Computed values

We ran r2SCAN+rVV10 with HSE06 band edges on a film of PbClF(001) [P4/nmm] on SrF2(111) [Fm-3m] and found that its VBO (PbClF relative to SrF2) is 1.96 eV and its CBO (PbClF relative to SrF2) is -2.82 eV.
We ran r2SCAN+rVV10 on LaPt2(110) [Fd-3m] grown on KHoS2(10-14) [R-3m] and found that its shortest distance across the interface is 2.38 Å and its interface dipole potential step ΔV is 0.603 eV.
When a film of NaF(100) [Fm-3m] on Na4OI2(001) [I4/mmm] is calculated with r2SCAN+rVV10 with HSE06 band edges, the VBO (NaF relative to Na4OI2) is -3.69 eV and the CBO (NaF relative to Na4OI2) is 1.42 eV.
We ran r2SCAN on In3Hf4O12 (R3) and found that its V/N is 12 A^3/atom.
We ran r2SCAN+rVV10 with HSE06 band edges on Pnma SrHfO3(001) on F-43m CdS(110) and found that its VBO (SrHfO3 relative to CdS) is -1.28 eV and its CBO (SrHfO3 relative to CdS) is 2.36 eV.
When Cs2ZrCl6(110) [Fm-3m] grown on Lu2Ti2O7(110) [Fd-3m] is calculated with r2SCAN+rVV10, the ideal work of separation is 0.531 J/m^2, the shortest distance across the interface is 2.81 Å and the interface dipole potential step ΔV is 0.0555 eV.
When SiO2(100) [P41212] grown on BeF2(10-10) [P3121] is calculated with r2SCAN+rVV10, the shortest distance across the interface is 1.51 Å.
We ran r2SCAN+rVV10 with HSE06 band edges on TaO2(110) [P42/mnm] on CdS(11-20) [P63mc], coincidence cell 2 (remark: this method failed a lab check: a barrier's change between two metals on one substrate) and found that its Schottky barrier Φn is 0.384 eV and its Schottky barrier Φp is 1.81 eV.